Calculations on Ge2Te5 in C2/m, No. 12 ([100], [010] shear strain component = +5.4%) with PBEsol yield a total energy per atom referenced to zero strain of 5.353 meV atom⁻¹ and a σ_shear of 1.059 GPa. Calculations on Sn2BiNbO6 in R3 (+4.5% uniaxial strain along [11-20]) with GW (G0W0 from r2SCAN) yield a computed VBM–CBM gap of 3.0 eV. Calculations on CdCu3O4 in R-3m with SevenNet-l3i5 (machine-learned potential) (remark: without LO-TO splitting) yield a highest optical phonon frequency at Γ of 400 1/cm. Calculations on Ba2AlBiO6 in Fm-3m, No. 225 with SevenNet-0 (machine-learned potential) yield a polycrystalline shear modulus in the Voigt-Reuss-Hill approximation of 76.63 GPa, a modulus of elasticity (Hill average) of 190.5 GPa, a ν_H of 0.243, a polycrystalline P-wave velocity of 5.617 km s⁻¹, a transverse sound velocity v_t of the polycrystalline aggregate of 3.274 km s⁻¹ and a Debye temperature (elastic) of 447.6 K. With PBEsol, we obtain for Fe7Ir3PdNi3 in P4mm, No. 99 an average DOS within approximately ±0.4 eV of the Fermi level of 1.038 states/eV per atom, a spin polarization P close to the Fermi level of -17.45 % and a maximum atom-resolved spin moment of 2.804 μB. Calculations on MgSn5O6 in P4mm, No. 99 (+1% biaxial strain parallel to (001)) with rev-vdW-DF2 yield a computed E_g^dir of 1.532 eV. Calculations on Ba2Pd6GaAs in R-3m, No. 166 (uniaxial [0001] strain of -1.5%) with AM05 (remark: doubtful: the average over energy may be far from the value at the Fermi level itself, and can even change the other way) yield an average DOS within approximately ±0.2 eV of the Fermi level of 0.298 states/eV per atom. Calculations on PbSnCuSe3 in P21/m, No. 11 with PBEsol yield an E_f of -0.4 eV atom⁻¹. With ωB97X, we obtain for O in P42/mnm, No. 136 (at a pressure of 1.5 GPa) a computed VBM–CBM gap of 8.8 eV. Calculations on SnSSe in P63mc, No. 186 with LDA yield a computed E_g^dir of 0.890 eV. Calculations on Mn5Co in Amm2, No. 38 with r2SCAN+rVV10 yield an average DOS within approximately ±0.2 eV of the Fermi level of 1.194 states/eV per atom. With MACE-MPA-0 (machine-learned potential), we obtain for YCdAsO in P4/nmm, No. 129 a polycrystalline shear modulus in the Voigt-Reuss-Hill approximation of 16.62 GPa, a modulus of elasticity (Hill average) of 46.24 GPa, an elastic stiffness constant C11 of 132.6 GPa, an elastic stiffness constant C12 of 50.73 GPa, an elastic stiffness constant C13 of 46.76 GPa and an elastic stiffness constant C33 of 93.62 GPa. Calculations on TiReTe4 in Pmmn, No. 59 with r2SCAN+rVV10 yield a cell volume per atom of 26 Å³ per atom. With r2SCAN+D3(BJ), we obtain for ordered SnSe1.25Te0.75 in P3m1, No. 156 an average DOS within approximately ±0.4 eV of the Fermi level of 0.446 states/eV per atom. Calculations on Hf2Nb2B3 in C2/m, No. 12 with r2SCAN yield an average DOS within approximately ±0.2 eV of the Fermi level of 0.410 states/eV per atom. Calculations on Zr3TiV2Ge4 in Amm2, No. 38 with PBEsol yield a cell volume per atom of 17 Å³ per atom. Calculations on Cs2PbZn2S4 in C2/m, No. 12 (+0.8% biaxial strain parallel to (001)) with r2SCAN yield a computed VBM–CBM gap of 1.9 eV. With LDA (VWN), we obtain for Fe3Ni in P2/m, No. 10 (under uniaxial strain of +2% in the [100] direction, other dimensions fixed) an average DOS within approximately ±0.2 eV of the Fermi level of 1.133 states/eV per atom, a Fermi velocity averaged over the Fermi surface of 2.534 10⁵ m/s, a spin polarization P close to the Fermi level of -31.60 % and a maximum atom-resolved spin moment of 2.435 μB. With PBEsol, we obtain for Y2CoWO6 in R-3, No. 148 (AFM, alternating (10-11) planes) a maximum atom-resolved spin moment of 1.915 μB. Calculations on CaMoO3 in I4/mcm, No. 140 with WC (remark: doubtful: it includes the strain energy of another functional's geometry) yield an E_f of -2.4 eV atom⁻¹. Measurements on CaMoO3 (Pnma) find a formation enthalpy of -299.4 kcal/mol (298 K). With TASK, we obtain for BaCo2Cl6 in P-31m, No. 162 a maximum atom-resolved spin moment of 2.615 μB. With rev-vdW-DF2, we obtain for MoTi4N5 in I4/mmm (on the lattice of HfTi4N5) a computed VBM–CBM gap of 0.0 eV. Calculations on MnAgGa2 in P4/mmm with MS2 yield a cell volume per atom of 15 Å³ per atom. Calculations on W2Mo2NbCrC6 in Cm, No. 8 (-3.6% biaxial strain parallel to (001)) with r2SCAN yield an average DOS within approximately ±0.4 eV of the Fermi level of 0.309 states/eV per atom, a total energy per atom referenced to zero strain of 67.98 meV atom⁻¹ and a mean in-plane stress (negative in compression) of -31.31 GPa.